DFT results

formula & system & functional & remark & binding energy with an adjacent tungsten vacancy, positive when binding is favorable [eV] \\
\hline
Bi at an W site in a-W$_{64}$B$_{20}$N$_{16}$ & site-averaged & DFT-r2SCAN & not checked against measurements; a learned potential made the glass; only 1 site gave a value; sites were chosen for an easy hop of the host's atom & 1.44 \\